First-principles data

According to DFT-PBEsol, H6 K1 Rh1 Sr1 [F$\bar{4}$3m] has a Poisson's ratio (Hill average) of 0.262, a longitudinal speed of sound in a polycrystal of 4.238 km/s, a transverse speed of sound in a polycrystal of 2.405 km/s and an elastic Debye temperature of 343.0 K.